Calculated properties

We ran transition-state theory on ωB97M-V//r²SCAN+rVV10 on the etch step (*Ge)2(*GeH)SiH + HCl(g) → (*Ge)(*GeH)SiHCl + *GeH (HCl breaking the Si-Ge back bond; Ge in place of three of the site's Si neighbours) on dimer-reconstructed Si(100)-(2×1) surface with each dimer atom capped by one H (1.18 nm² cell) (remark: r2SCAN+rVV10 missed its lab check on barriers; a lower path may exist; other bonds change too) and found that its log10(rate/s⁻¹) per free site, from the gas at 1 Torr and 25 °C is -18.1, its log10(rate/s⁻¹) per free site, from the gas at 1 Torr and 250 °C is -9.1, its log10(rate/s⁻¹) per free site, from the gas at 1 Torr and 600 °C is -4.2, its log10 k (k in s⁻¹) at 25 °C, starting from the adsorbed state is -11.8 and its log10 k (k in s⁻¹) at 250 °C, starting from the adsorbed state is -1.8.